DFT results

ordered Co2NiAl2.5In0.5 (space group I4/mmm) / AM05 / N(E) within ~0.4 eV of EF 0.575 states/eV per atom
CaZrPt2Al (space group I-4m2) / PET-OMAD-S (machine-learned potential) / shear modulus (VRH average) 23.42 GPa / E_VRH 65.57 GPa / elastic stiffness constant C11 117.8 GPa / elastic stiffness constant C12 102.7 GPa / elastic stiffness constant C13 93.13 GPa / elastic stiffness constant C33 184.5 GPa
WRuPtPd (space group Pmmm) / HSE06 / V/N 14.5 Å3/atom
Co2AlSi2 (space group P-3m1) / PBEsol / phonon contribution to the basal-plane electrical resistivity at room temperature 7.525 μΩ-cm / c-axis electron-phonon resistivity at room temperature 11.16 μΩ-cm / electron-phonon coupling strength λ 0.160 / mean free path of electrons at room temperature 18.09 nm